Computed values

* O vacancy in a-InGaZnO4, mean across 5 O positions with 1 In/1 Ga/2 Zn coordination: HSE06 hybrid DFT (remark: a learned potential made the glass; probably too shallow; leaves out levels buried in the valence band; some of its traps are shallow in r2SCAN, and may ionise in a larger cell) position of the filled Kohn-Sham defect state relative to the CBM, q = 0 -1.28 eV